{"formula": "orthorhombic Rb2RhS2", "sg": "Immm, no. 71", "xc": "r2SCAN+rVV10", "calculated band gap Eg [eV]": 0.3}
{"formula": "trigonal Rb3Cd2NiF9", "sg": "P-3m1, no. 164", "xc": "HSE06", "calculated band gap Eg [eV]": 5.2}
{"formula": "trigonal La2SiCl2", "sg": "P-3m1, no. 164", "xc": "HSE06", "calculated band gap Eg [eV]": 0.7}
{"formula": "tetragonal Cs3RbPo2", "sg": "P-4m2, no. 115", "xc": "HSE06", "calculated band gap Eg [eV]": 2.1}
{"formula": "Np(SeO3)2", "sg": "P21/c", "xc": "HSE06", "calculated band gap Eg [eV]": 3.5}
{"formula": "CeTcSi", "sg": "Pnma", "xc": "r2SCAN", "calculated band gap Eg [eV]": 0.0}
{"formula": "orthorhombic Pr3RuCl3", "sg": "Pnma, no. 62", "xc": "HSE06", "remark": "4f levels left out", "calculated band gap Eg [eV]": 0.0}
{"formula": "hexagonal SrPd6Si4", "sg": "P-6m2, no. 187", "xc": "r2SCAN", "calculated band gap Eg [eV]": 0.0}
{"formula": "Hg2PBr", "sg": "Pmma", "xc": "HSE06", "calculated band gap Eg [eV]": 1.9}
{"formula": "cubic Na2LiMnH6", "sg": "Fm-3m, no. 225", "xc": "HSE06", "calculated band gap Eg [eV]": 2.7}
{"formula": "monoclinic Ca2PtZn2", "sg": "C2/c, no. 15", "xc": "r2SCAN", "calculated band gap Eg [eV]": 0.0}
{"formula": "monoclinic Na2Sr2US6", "sg": "C2/m, no. 12", "xc": "HSE06", "calculated band gap Eg [eV]": 2.3}
{"formula": "tetragonal La2AgCuO2Te2", "sg": "P-4m2, no. 115", "xc": "HSE06", "calculated band gap Eg [eV]": 2.4}
{"formula": "monoclinic VOF3 (vanadium trifluoride oxide)", "sg": "Cm, no. 8", "xc": "HSE06", "calculated band gap Eg [eV]": 4.8}
{"formula": "monoclinic CeAg3Cl7", "sg": "Cm, no. 8", "xc": "r2SCAN+rVV10", "calculated band gap Eg [eV]": 0.4}
{"formula": "monoclinic Tl2Sm2NpS6", "sg": "C2/m, no. 12", "xc": "HSE06", "remark": "4f levels left out", "calculated band gap Eg [eV]": 2.2}
{"formula": "wülfingite (zinc dihydroxide)", "xc": "HSE06", "calculated band gap Eg [eV]": 4.9}
{"formula": "monoclinic Ti3SnO8", "sg": "P2, no. 3", "xc": "HSE06", "calculated band gap Eg [eV]": 4.0}
{"formula": "KNiUSe3", "sg": "Cmcm", "xc": "HSE06", "calculated band gap Eg [eV]": 1.5}
{"formula": "AgMgCr2O8", "sg": "C2/m", "xc": "HSE06", "calculated band gap Eg [eV]": 1.9}
{"formula": "triclinic C12H7BrN2O2S", "sg": "P-1, no. 2", "xc": "r2SCAN+rVV10", "calculated band gap Eg [eV]": 2.5}
{"formula": "orthorhombic K2ThF6", "sg": "Immm, no. 71", "xc": "HSE06", "calculated band gap Eg [eV]": 9.0}
{"formula": "tetragonal WRhPt2", "sg": "I-4m2, no. 119", "xc": "r2SCAN", "calculated band gap Eg [eV]": 0.0}
{"formula": "Ca3BiO3Cl3", "sg": "Pnma", "xc": "HSE06", "calculated band gap Eg [eV]": 5.3}
{"formula": "CoPt5Sb", "sg": "P4/mmm", "xc": "HSE06", "calculated band gap Eg [eV]": 0.0}
{"formula": "Ruddlesden-Popper SrLa2Al2O7", "sg": "I4/mmm", "xc": "HSE06", "calculated band gap Eg [eV]": 4.4}
{"formula": "Pd6PtCu2", "sg": "P42/mnm", "xc": "r2SCAN", "calculated band gap Eg [eV]": 0.0}
{"formula": "monoclinic CmAtO5", "sg": "C2/c, no. 15", "xc": "HSE06", "calculated band gap Eg [eV]": 0.7}
{"formula": "monoclinic CsNaIn2I4", "sg": "P2/m, no. 10", "xc": "HSE06", "calculated band gap Eg [eV]": 2.5}
{"formula": "tetragonal Li2SrPbO4", "sg": "I-42m, no. 121", "xc": "r2SCAN", "calculated band gap Eg [eV]": 2.1}
{"formula": "monoclinic Th4GeAsS2", "sg": "P2/m, no. 10", "xc": "r2SCAN+rVV10", "calculated band gap Eg [eV]": 0.0}
{"formula": "monoclinic Rb3NpF7", "sg": "Cm, no. 8", "xc": "HSE06", "calculated band gap Eg [eV]": 4.3}